DFT results

amorphous Ga-Zn-O with Ga:Zn = 1:2, Ga atom (bonded to 4 O; 3.70 Å from the defect) at an O vacancy holding one H (charge -1; as H on metal; the missing O was bonded to 1 Ga and 3 Zn; nearest metals Zn at 1.8 Å, Zn at 1.9 Å, Zn at 1.9 Å, Ga at 2.3 Å and Zn at 3.2 Å); LAK on r²SCAN geometries (remark: such values missed their lab check; a learned potential made the glass; metals trap two of the electrons, and in HSE06 such forms are almost never as stable as charge +1; the sign means little, as η is near 1); quadrupole coupling C_Q of ⁷¹Ga -13.1 MHz
atomic H adsorbed on Si-terminated MnP-type RhSi(011) (axes b < a < c) precovered with 18.9 F per nm², 1.58 nm² cell; rev-vdW-DF2 (remark: the surface itself rearranges; the layer rearranges into a lower form than its reference; an adsorbed state may be short-lived; may include a further rebuilding of the surface); shortest bond from adsorbate H to surface Rh 1.73 Å
F/Mo(100) at a coverage of 5.1 atoms/nm², recoil ejection of Mo from the surface, kick along the outward normal to the Mo atom, which has 9 Mo-Mo and 1 Mo-F bonds to the surface and lies 1.48 Å below the highest atom, 0.79 nm² cell at 0 K, one trajectory after a recoil of 7.082 eV; r²SCAN molecular dynamics; kinetic energy of the Mo along the normal (at 178.55 fs) 0.55 eV; kinetic energy of the Mo along the normal (at 230.73 fs) 0.38 eV
Si, pair made of a substitutional Ge dopant and a substitutional S dopant, charge +1, spin 1/2, about C3v symmetry, nucleus: Si with 3 Si at 2.35 Å and 1 Ge at 2.36 Å, 2.36 Å from the atom with the most spin, mean of 3 alike; PBEsol on HSE06 geometries (remark: the isotropic part lacks core polarization); isotropic ²⁹Si hyperfine coupling a 5.96 MHz; axial ²⁹Si hyperfine coupling b (A∥ = a + 2b) 0.31 MHz
clean Pt(111), reacted SiH2I2 (split into SiH (on Pt), H (on Pt) and 2 × I (on Pt)), coverage 0.94 per nm²; r²SCAN on r²SCAN+rVV10 geometries (remark: other products may be lower); work function with the adsorbate 4.70 eV
partially F-terminated AlN(0001) (three F to every four top Al atoms), surface Al atom (bonded to 3 N and F; 1.8 Å below the adsorbate-free surface's top heavy atom) beside intact adsorbed pyridine, coverage 1.00 per nm²; PBEsol ΔSCF on r²SCAN+rVV10 geometries (remark: its lab check passed, but had no case like this; the slab has an unscreened polarization field; the slab's own field lowers the top's lines by roughly 0.55 eV against the substrate's; a bond of the surface opens); core-level Al 2p3/2 binding-energy shift (relative to the substrate's own line) 0.73 eV
bare, unpassivated NiSi(010) (space group No. 62, Pnma setting, b shortest), Hf atom (in HfI2; bonded to 2 I, and to 3 Si and 3 Ni of the surface) of reacted HfI4 (split into HfI2 (on Ni and Si), I (on Ni) and I (on Si)), coverage 0.89 per nm²; r²SCAN+rVV10 (remark: the thin slab distorts; the surface is metastable, as it has a lower form; other products may be lower); height above the adsorbate-free surface's top heavy atom 1.2 Å
ordered Hf0.5Zr0.5O2 (space group Pc), pair made of O-site C and O-site F, polar orthorhombic phase, Hf and Zr in alternate (001) planes, charge 0, spin 1/2, on the O site with 1 Hf and 2 Zr at a mean 2.11 Å and the O site with 2 Hf and 2 Zr at a mean 2.19 Å, about C1 symmetry, nucleus: Zr with 6 O at 2.04 to 2.32 Å and 1 C at 2.22 Å, 2.22 Å from the atom with the most spin; HSE06 hybrid DFT (remark: this charge is never the stable one; the isotropic part lacks core polarization); axial ⁹¹Zr hyperfine coupling b (A∥ = a + 2b) -7.84 MHz
atomic O adsorbed on Ru/Si-terminated CsCl-type RuSi(110) precovered with 14.4 Si per nm², 0.97 nm² cell; rev-vdW-DF2 (remark: this method missed its lab check on clean surfaces); formation energy (against H2O(g) and H2(g)) -1.47 eV; change in adsorption energy from the clean surface (positive if weaker) -1.24 eV
cubic Pd (space group Fm-3m), P at an interstitial site, under 1 bar each of PH3 and H2, if no compound forms; r2SCAN meta-GGA (remark: not checked against measurements; run without spin, though r2SCAN would give the crystal moments; beyond the dilute limit, so only a formal value); log10 of the solubility in P atoms per host atom (100 °C) 18.3; log10 of the solubility in P atoms per host atom (400 °C) 10.4; log10 of the solubility in P atoms per host atom (800 °C) 6.8
the reaction Ti(CH3CH(CH3)O)* → Ti(CH3CH(CH2)O)* + H* on Si/Ti-terminated C54-TiSi2(131) (axes a < b < c); r²SCAN+rVV10//rev-vdW-DF2 (remark: the same calculation in rev-vdW-DF2 missed its lab check; the barrier may be too low, as DFT didn't follow the whole path); activation barrier from the adsorbed reactant 0.62 eV
clean Co(0001), surface Co atom (bonded to 9 Co, and to Cl of the adsorbate; 0.1 Å above the adsorbate-free surface's top heavy atom; one of 5 alike) beside the adsorbed product of the step TiCl4 → TiCl3* + Cl*, coverage 1.19 per nm²; r²SCAN on r²SCAN+rVV10 geometries (remark: the product may have lower forms); Bader charge of Co (ground state) 0.12 e; Bader charge of Co (with the core hole, counting its charge) 0.01 e; local spin moment of Co (ground state) 1.88 μB; local spin moment of Co (with the core hole) 0.54 μB
H_i near a-SiO2 on β-Ga2O3(-201), 1.6 Å into the amorphous SiO2 from interface 2, bonded to 1 O at charge +1, bonded to 1 Ga at charge -1; HISS (remark: one site in one model; one charge is only metastable; the H stays a proton, with its electrons on the stack's own atoms; not converged with the cell's size; its depth differs with its charge; the same calculation in HSE06 missed its lab check); transition level above valence band of β-Ga2O3 (+1/0) 6.37 eV
hydroxylated rutile SnO2(110), with 4.7 terminal OH and 4.7 bridging OH per nm², reaction O-H* + Hf(NMe2)4 → O-Hf(NMe2)3* + HNMe2 (first ligand exchange), 1.29 nm² cell; r²SCAN+rVV10 (remark: not checked against measurements; sensitive to the slab's thickness); reaction energy (from the separated reactants to the adsorbed products, before desorption) -2.20 eV
polar orthorhombic (Pca21) HfO2 with Y on 12.5% of the cation sites and compensating vacancies on 3.12% of the O sites, with the dopants filling adjacent cation planes in turn, normal to the polar phase's b axis, stress-free, Hf28Y4O62 cell, lowest unconstrained path found for polarization reversal in 32 formula units; DFT-LDA (remark: not checked against measurements); switching barrier 45.0 meV per formula unit
α-cristobalite SiO2(101) with 4.9 single silanols per nm², band of the rock of CH3 bonded to Si (mixed with the antisymmetric Si-C stretch of CH3 bonded to Si; the 3rd highest in wavenumber of 3 such; one mode per cell) at the reacting site after the step O-H* + SiMe3(OEt) → O-SiMe2(OEt)* + CH4, 1.6 nm² cell; rev-vdW-DF2 (remark: not checked against measurements; the product may have lower forms); infrared intensity (per cell, field normal to the surface) 0.1 km/mol